Calculated properties

formula & space group & functional & energy of mixing from In3Ga2P3As2 and In3Ga2P3Sb2 in the Cm structure [meV/atom] \\
\hline
monoclinic In$_{6}$Ga$_{4}$P$_{6}$SbAs$_{3}$ & Pm & GGA-PBE & -2.322 \\